HSE06 ΔSCF on r²SCAN+rVV10 geometries run on hydroxyl-terminated wurtzite ZnO(0001) with bridging OH at a surface density of 5.6 nm⁻², surface Zn atom (bonded to 4 O; 1.2 Å below the adsorbate-free surface's top heavy atom; one of 2 alike) beside intact adsorbed ClF3, 0.92 nm⁻² coverage (remark: its lab check passed, but had no case like this; the slab has an unscreened polarization field; partly dissociated, with a bond stretched by over 18%; the slab's own field lowers the top's lines by roughly 0.2 eV against the substrate's; its calibration, in a metal, may not carry over; at best metastable, as a reacted form is lower; a bond of the surface opens) finished: binding energy E_b of the zinc 2p3/2 level with respect to the vacuum level of the surface without adsorbates (calibrated to one measured line) = 1024.77 eV